DFT results

| Formula | Symmetry | Functional | Remark | Result |
|---|---|---|---|---|
| La2CoFeO6 | Fm-3m | HSE06 hybrid DFT | - | highest Fe on-site moment magnitude within atom-centered spheres 3.94 μB |
| Zr2Ni2Sb | P4/mbm, tetragonal | r2SCAN meta-GGA | metallic, and in good metals electrons carry most of the heat | bulk modulus divided by modulus of rigidity 2.44; P-wave velocity VP 5.26 km s⁻¹; sound velocity vT (shear mode) 2.71 km s⁻¹; Debye velocity 3.03 km s⁻¹; Debye temp. 350 K; minimum phonon thermal conductivity 0.89 W m-1 K-1 |